crystal	symmetry	system	functional	remark	ΔE<sub>f</sub> [eV]
Gd<sub>2</sub>Ge<sub>2</sub>O<sub>7</sub>	P1, #1	neutral Gd vacancy (site 1 of 4), 44-atom host supercell, chemical potentials taken from the elemental phases	DFT-HSE06	doubtful: it includes the strain energy of another functional's geometry	15.45
TiNb<sub>2</sub>Mo<sub>4</sub>Al	R-3m, #166	neutral Al-on-Nb antisite, 32-atom host supercell, chemical potentials taken from the elemental phases	DFT-HSE06	doubtful: it includes the strain energy of another functional's geometry	-0.03